Simulation summary

Crystal & Symmetry & Case & Theory & Remark & Result \\
\hline
coincidence interface of Cu(111) with Ti-terminated TiN(111) & - & 4:3 coincidence cell, rotation angle 30°, TiN strained by -2.4% and -2.4% & r²SCAN+rVV10 & not checked against measurements; an idealized interface & work of separation between the interfacial Cu layer and the rest of the Cu 3.58 J/m² \\
H adatom on free-standing monolayer 2H-WSe2 & - & - & r²SCAN+rVV10+SOC & the same atoms are lower as another defect; such values missed their lab check & donor level (0/+) above E_v 0.47 eV; donor level (0/+) below E_c 0.94 eV; vacuum-referenced (+1/0) charge transition level -4.62 eV; acceptor level (-/0) above E_v 1.26 eV; acceptor level (-/0) below E_c 0.15 eV; vacuum-referenced (0/-1) charge transition level -3.83 eV \\
gas-phase reaction MoOCl4 + Si(OOH)(OSiH3)3 → MoO(OOSi(OSiH3)3)Cl3 + HCl & - & second reactant: a molecular model of a hydroperoxide; surface modeled: silica & ωB97X-D3(BJ) & - & reacting Mo-Cl bond length in reactant 1 2.27 angstrom; Mayer bond order of the first reactant's reacting molybdenum–chlorine bond 1.09; Hirshfeld charge q_Mo in reactant 1 0.82 e; bond distance d(H–O) (reactant 2, reacting bond) 0.97 angstrom; Mayer's bond order for the reacting hydrogen-oxygen bond in the second-listed reactant 0.96 \\
0.5 ML O(3-fold hollow)/Mo(110)-(2×1) & - & C atom (bonded to 3 H and N; one of 8 alike) of intact adsorbed Hf(NMe2)4, areal coverage of 0.89 per square nanometer & r²SCAN ΔSCF on r²SCAN+rVV10 geometries & not checked against measurements; partly dissociated, with a bond stretched by over 18%; at best metastable, as a reacted form is lower & initial-state contribution to the C 1s core-level shift relative to C bonded to 3 H and N in gas-phase Hf(NMe2)4, with the work function of the adsorbate-free surface added 1.35 eV \\
GaP & P6_3mc, #186 & growth-type intrinsic stacking fault (I1) on (0001), periodic images 48 Å apart & TASK on r²SCAN geometries & not checked against measurements; a shift away from the gap comes only from the repetition & calculated band gap reduction -0.014 eV; ΔE_v relative to the perfect crystal -0.005 eV; E_CBM − E_CBM(perfect crystal) 0.010 eV \\
alpha-quartz SiO2 & P3_221, #154 & Si-site Al (Al_Si), charge 0, spin 1/2, about C1 symmetry, nucleus: O with 1 Si at 1.60 Å and 1 Al at 1.71 Å, 2.67 Å from the atom with the most spin & r²SCAN on HSE06 geometries & HSE06, which gave the structure, may spread the hole too far; in a test radical the isotropic part was over 25% off the all-electron value & a_iso(¹⁷O) -22.9 MHz; oxygen-17 anisotropic hyperfine constant b, defined by A∥ = a + 2b -26.9 MHz \\
O2CH⁻ + Li DEA channel of gaseous Li(O2CH) & - & - & B2GP-PLYP-D3(BJ)//ωB97X-D3(BJ) & not checked against measurements & 0 K thermochemical threshold energy 1.82 eV \\
gaseous butylphosphonic acid (BuPO3H2) & - & C atom (bonded to 2 H, C and P), molecule in vacuo & r²SCAN ΔSCF on r²SCAN+rVV10 geometries & - & C 1s BE (vs. E_vac, one-point calibration to experiment) 290.85 eV; XPS chemical shift of C 1s vs. C bonded to 4 H in CH4(g) 0.01 eV; initial-state contribution to the carbon 1s chemical shift from carbon with 4 bonded hydrogen neighbours in CH4 vapour 0.99 eV; final-state contribution to the C 1s core-level shift relative to C bonded to 4 H in gas-phase CH4 -0.98 eV \\
4H-SiC & - & interstitial Co atom (Co_i), 4H polytype, charge +1, spin 1, about C3v symmetry, nucleus: Si with 4 C at 1.81 to 1.98 Å and 1 Co at 2.12 Å, 2.12 Å from the atom with the most spin, mean of 3 alike & PBEsol on HSE06 geometries & - & Voronoi spin population of the atom 0.015 electrons \\
Pca2₁ ZrO2 with 3.12% Nb on cation sites and 1.56% N on anion sites & - & stress-free cell, one SQS of composition Zr31NbO63N, uniform +P to -P reversal, polar ↔ spacer layers & DFT (r2SCAN) & the same calculation in r2SCAN+rVV10 missed its lab check; another path to the same state is lower; real films switch at far lower fields & intrinsic coercive field for forward switching, from the steepest slope of the energy path 12.4 MV/cm; backward intrinsic coercive field (maximum-slope estimate from the switching path) 12.3 MV/cm \\
Cu & Fm-3m, #225 & bound vacancy–boron pair, vacancies in thermal equilibrium, B2H6 and H2 partial pressures of 1 bar each, neglecting compound formation & r²SCAN+rVV10 on rescaled r²SCAN geometries & not checked against measurements & common logarithm of the equilibrium B-to-host atom ratio in solid solution at 100 °C -13.8; common logarithm of the equilibrium B-to-host atom ratio in solid solution at 400 °C -4.5 \\
gas-phase dissociative ionization e⁻ + CF3CH=CHF → CF3⁺ + CHF=CH + 2 e⁻ & - & parent molecule: (E)-1,3,3,3-tetrafluoropropene & B2GP-PLYP-D3(BJ)//ωB97X-D3(BJ) & this method's mean absolute error is over its lab check's limit & 0 K thermochemical threshold energy 13.77 eV \\
unsaturated bond on a Si atom bonded to three N atoms, close to the interface of Si3N4 on the polar faces of Al0.25Ga0.75N & - & 1.0 Å into the amorphous Si3N4 from interface 2, the N face, (000-1), of Al0.25Ga0.75N against Si3N4, total charge 0, reaction: Si• + HF → Si-F + H & DFT (r2SCAN) & one path at one site in one model; the released atom ends up bonded, not free; not checked against measurements & reaction energy from isolated reactants to isolated products -0.75 eV \\
the gas-phase ligand exchange CuI + Si2H6 → CuH + SiH3SiH2I & - & - & PBE0-D3(BJ)//ωB97X-D3(BJ) & not checked against measurements & ΔH_r(T = 298 K) 80.8 kJ mol⁻¹ \\
Nb on Mo's site beside O on S's site in free-standing monolayer 2H-MoS2 & - & - & hybrid DFT (HSE06) & not checked against measurements & complex binding energy (neutral defects, positive if bound) 0.35 eV \\
native oxide of tungsten, modeled as amorphous WO3 with 4.1 OH per nm² & - & reaction [C4H12NSi]H* + Ru(EtCp)2 → [C4H12NSi]Ru(EtCp)* + EtCpH (Ru(EtCp)2 = bis(ethylcyclopentadienyl)ruthenium) at a full inhibitor layer of bis(dimethylamino)dimethylsilane (bound by SiMe2(NMe2)2 + 2 H* → SiC4H13N* + C2H7N; 2.0 per nm²), in-plane cell area 1.46 nm², pressure of the gas 10 Pa & transition-state theory on r²SCAN+rVV10 & not checked against measurements; a structure isn't fully relaxed; from a constrained structure, not a true saddle; one patch of a glass that a learned potential made; the final products' energy is unknown; with estimated vibrations & log₁₀ of the net reaction rate per surface site (s⁻¹) at 150 °C, side reactions ignored -49.8; log₁₀ of the net reaction rate per surface site (s⁻¹) at 250 °C, side reactions ignored -40.5; log₁₀ of the net reaction rate per surface site (s⁻¹) at 350 °C, side reactions ignored -34.2 \\